compound; system; method; remark; result
bare Ir(111); "C atom (in C2H6N; bonded to 3 H and N; one of 2 alike) of reacted ZrCp(NMe2)3 (split into C9H17N2Zr (on Ir) and C2H6N (on Ir)), coverage 0.98 per nm²"; r²SCAN ΔSCF on r²SCAN+rVV10 geometries; "not checked against measurements; other products may be lower"; C 1s XPS chemical shift vs. C bonded to 3 H and N in gas-phase CpZr[N(CH3)2]3 (adsorbate-free surface work function added) -0.18 eV
pristine (10-10) facet of hexagonal wurtzite ZnO; etch step SF4(g) → F (on 2 Zn) + SF3 (on 1 O) (SF4 breaking its S-F bond), supercell cross-section 1.34 nm²; r²SCAN+rVV10; not checked against measurements; E(product) − E(separated reactants) -1.48 eV